First-principles data

We ran r2SCAN molecular dynamics on one impact of a neutral 50 eV Ar atom on hydroxylated monoclinic HfO2(-111) with 2.3 terminal OH and 2.3 bridging OH per nm², after 3.1 exchanges per nm² of OH for Cl (incident normal to the surface, aimed at a point 0.1 Å from the highest Hf atom, on a line 1.87 Å from O at the top and 0.10 Å from Hf 1.0 Å under the top, slab at 0 K, depths below the host's highest atom, with negative values above it) (remark: the pseudopotentials make the closest collision's repulsion too high; one trajectory, not a mean) and found that its depth coordinate of the projectile at time 0.8 fs is -3.67 Å, its depth coordinate of the projectile at time 5 fs is -3.02 Å, its depth coordinate of the projectile at time 9.2 fs is -2.37 Å, its depth coordinate of the projectile at time 13.4 fs is -1.72 Å, its depth coordinate of the projectile at time 17.7 fs is -1.07 Å and its depth coordinate of the projectile at time 23.6 fs is -0.38 Å. When one impact of a neutral 50 eV Ar atom on Si(111):H (one H per top Si atom) after exchange of 5.2 H per nm² for Cl (normal incidence at 0 K, aimed 0.1 Å off the highest Si, the path missing an H 1.5 Å above the top by 0.10 Å and a top-level Si by 0.10 Å, z measured downward from the host's highest atom, negative above it) is calculated with r2SCAN molecular dynamics (remark: one trajectory, not a mean), the depth coordinate of the projectile at time 23.6 fs is -1.26 Å, the depth coordinate of the projectile at time 31 fs is -0.65 Å, the depth coordinate of the projectile at time 148.6 fs is 1.39 Å, the depth coordinate of the projectile at time 249.8 fs is -0.15 Å, the depth coordinate of the projectile at time 311.4 fs is -2.03 Å and the depth coordinate of the projectile at time 390.6 fs is -4.60 Å.